Computed values

Compound, Space group, Case, Theory, Remark, Result
Ti(cyclo[CCHCHCHCH]) adsorbed on Si-terminated C54-TiSi2(111) precovered with 2.2 Ti(Cp) per nm², -, cell cross-section 1.82 nm^2, rev-vdW-DF2, -, shortest bond from adsorbate Ti to surface Si 2.62 Å; shortest bond from adsorbate Ti to surface Ti 2.69 Å; shortest bond from adsorbate C to surface Si 1.89 Å; longest Ti-C bond length within the adsorbate 2.42 Å; longest C-C bond length within the adsorbate 1.44 Å
antiparallel bilayer of boron phosphide on MoS2 in AbA Cb stacking, -, "bottom-up stacking notation, uppercase anions, strained into a commensurate 1×1 cell", rev-vdW-DF2 with spin-orbit coupling, not checked against measurements, valence band maximum relative to the vacuum above (at K) -5.314 eV; share of the valence band maximum on layer 1 from the bottom 19 %; share of the valence band maximum on layer 2 from the bottom 81 %; conduction band minimum relative to the vacuum above (at K) -4.410 eV; share of the conduction band minimum on layer 1 from the bottom 11 %; share of the conduction band minimum on layer 2 from the bottom 89 %
LiTaO3, R3c, "LiNbO3-type structure, in biaxial tension in (10-10), equal strains in the plane, free along its normal", GGA-PBEsol, -, mean in-plane true stress (at 0.8% biaxial strain) 2.31 GPa; mean in-plane true stress (at 2% biaxial strain) 5.54 GPa; mean in-plane true stress (at 4% biaxial strain) 9.87 GPa; mean in-plane true stress (at 5% biaxial strain) 11.3 GPa
surface reaction cyclo[C(CH2CH3)(O)CHCHCHCH](ads) → cyclo[C(CH2CH3)(O)CHCCHCH](ads) + H(ads) on Rh(211), -, -, r²SCAN+rVV10//rev-vdW-DF2, not checked against measurements; the slab's lower magnetic state isn't used, reaction energy (each species adsorbed separately) 0.05 eV